Computed values

post-reaction complex of the ligand exchange WO₂Cl₂ + GeH₄ → WH(O)₂Cl + GeH₃Cl in the gas phase, singlet
functional: ωB97X-D3(BJ)
distance between the Ge and Cl atoms that become bonded in the reaction: 2.20 Å
Mayer bond order (MBO) of the Ge–Cl bond created during the reaction: 0.84